Simulation summary

| crystal | symmetry | system | method | computed bandgap energy [eV] | measured |
|---|---|---|---|---|---|
| orthorhombic ZrCoH<sub>3</sub> (zirconium cobalt hydride) | Cmcm, No. 63 | - | PBE | 0.00 | - |
| cuprite cuprous oxide | - | (111) surface, 10.0-Å-thick slab | HSE03 | 1.58 | bulk Cu2O (Pn-3m): band gap 2.17 eV (300 K, direct) |